YAsTe (Pnma), (101) surface, ending in YTe over Te, from the bulk band edges / r2SCAN+rVV10 / electron affinity: 3.87 eV
alpha-Cu<sub>3</sub>V<sub>2</sub>O<sub>8</sub>, (0 0 1) surface plane, O termination above O and Cu, from the bulk band edges / r2SCAN / electron affinity: 5.60 eV